Crystal & Space group & System & Method & E_form [eV] \\
\hline
Ir2RuNb & P4/mmm & neutral Ir-site vacancy, 32-atom cell, from the pure elements & PET-OMat-S (machine-learned potential) & 3.12 \\
InLaMgSr & F-43m & neutral Mg on the La site, 32-atom cell, from the pure elements & MACE-MPA-0 (machine-learned potential) & 0.60 \\